PtSi in Pnma, (102) face, outer planes as cut: Pt/Pt/Si/Pt at depths of 0.0/0.6/1.2/1.3 Å, axes: 5.7 × 3.6 × 6.0 Å | RPBE//rev-vdW-DF2 (remark: not checked against measurements) | work function: 4.50 eV; vs experimental value: PtSi (Pnma): work function 5.4 eV (300 K)
gas-phase dissociation Ti(OtBu)3⁺ → Ti(OtBu)2 + OtBu⁺ (rearranged) | ωB97M-V//ωB97X-D3(BJ) (remark: not checked against measurements) | dissociation energy at 0 K: 4.20 eV
isolated system of one neutral oxygen atom and one neutral platinum atom, head-on impact, CM-frame energies, lowest electronic state obtained | scalar-relativistic PBE0 (remark: not checked against measurements; lacks spin-orbit coupling, which matters here) | distance of closest approach at 1 eV: 1.375 Å | distance of closest approach at 3 eV: 1.333 Å | distance of closest approach at 10 eV: 1.236 Å | distance of closest approach at 30 eV: 1.091 Å | distance of closest approach at 100 eV: 0.884 Å
Si(111)-H surface, reaction PH3(g) + H* → PH2* + H2(g) (exchange with a surface group; the two bonds swap partners) at a surface Si atom, A = 1.15 nm² per surface cell | r2SCAN+rVV10 | new P-Si bond length in the product: 2.27 Å
AlCl on the Al/Rh-terminated (110) surface of RhAl | detailed balance with unit sticking on optB88-vdW//rev-vdW-DF2 (remark: the same calculation in rev-vdW-DF2 missed its lab check on binding energies) | log10(k_des/s⁻¹) at 200 °C: -14.9 | log10(k_des/s⁻¹) at 300 °C: -9.6 | log10(k_des/s⁻¹) at 400 °C: -5.9
clean bixbyite In₂O₃(111), ligand transfer O* + TiF4 → O-TiF3* + F*, which hands F to a top In atom (originally bonded to 5 O), surface area of 1.78 nm² per cell | rev-vdW-DF2//r2SCAN+rVV10 (remark: not checked against measurements) | reactant adsorption energy before reaction (negative means binding): -1.40 eV
CH-covered Co/Si-terminated CoSi(100), in-plane cell area 1.17 nm² | rev-vdW-DF2 (remark: not checked against measurements) | mean formation energy per adsorbate at 0.9 per nm², against CH₄(g) and H₂(g): 1.26 eV | mean formation energy per adsorbate at 3.4 per nm², against CH₄(g) and H₂(g): 1.28 eV | mean formation energy per adsorbate at 5.1 per nm², against CH₄(g) and H₂(g): 1.32 eV | mean formation energy per adsorbate at 6.8 per nm², against CH₄(g) and H₂(g): 1.61 eV | mean formation energy per adsorbate at 10.2 per nm², against CH₄(g) and H₂(g): 1.87 eV
gaseous SiF3(O2CH)⁺, doublet, cation of: trifluoro(formato)silane | ωB97X-D3(BJ) | shortest central atom–ligand distance d(Si–F): 1.544 Å | maximum Si–F distance (central atom to ligand): 1.556 Å | shortest central atom–ligand distance d(Si–O): 1.740 Å | maximum Si–O distance (central atom to ligand): 3.170 Å | minimum bond angle θ(F–Si–F): 114 deg | maximum F-Si-F angle: 115 deg
pristine (111) facet of Cu, ordered monolayer of the carboxylic acid C11H5F17O2 (R-COOH → RCOO* + ½ H2, R = 1H,1H,2H,2H-perfluorodecyl), surface density 3.64 molecules per nm², 2 in each cell | optB88-vdW on rev-vdW-DF2 geometries (remark: this kind of calculation missed its lab check; such changes were mostly too negative; noisy by about 0.05 eV) | overlayer-induced change in work function ΔW: 1.20 eV
pre-reactive complex of the abstraction WOCl₄ + SiCl₃ → WOCl₃ + SiCl₄ in the gas phase, S = 1/2 | ωB97X-D3(BJ) | W–Cl distance (bond broken in the reaction): 2.30 Å | Mayer bond order of the W–Cl bond broken in the reaction: 1.08 | Si-Cl internuclear distance for the bond formed in going from reactants to products: 3.34 Å | MBO(Si–Cl) for the bond formed during the reaction: 0.03
SiO₂ glass, one NO molecule, at one cell's limiting aperture, a ring window of 9 Si and 9 O atoms, centered 2.7 Å from the closest atom of the undeformed glass, nearest contact N–O 2.57 Å | PBE0-D3(BJ) on r2SCAN+rVV10 geometries (remark: not checked against measurements; a learned potential made the glass; the search can miss sites where the gas takes an electron or reacts) | permeation activation energy EP (maximum along the most favorable pathway through the glass, measured from the free gas): 0.00 eV | diffusion barrier (highest point on the lowest-barrier path through the glass, relative to the lowest-energy site): 0.23 eV
aqueous half-reaction [Ce(C2O4)(H2O)6]²⁺ + e⁻ ⇌ [Ce(C2O4)(H2O)6]⁺, ligand, in any protonation state: oxalate | PBE0-D3(BJ)/SMD//B3LYP-D4 with 12 explicit outer waters (remark: the method's mean absolute error on like measurements is 0.19 V) | standard potential E° vs. SHE: 1.76 V